Simulation summary

Within GGA-PBE, an orthorhombic Nb3CN2(0 1 0) slab (space group Immm) (8.8 Å film) is found to have a vacuum work function of 3.27 eV.

Within GGA-PBE, Zn substituting for Li in LiFeAs (space group P4/nmm) (25% Zn) is found to have a cell length a of 3.841 Å, a c lattice constant of 5.865 Å, an average distance from the dopant site to its 9 nearest neighbors of 2.719 Å and a relative change in volume per atom of -1.043 %.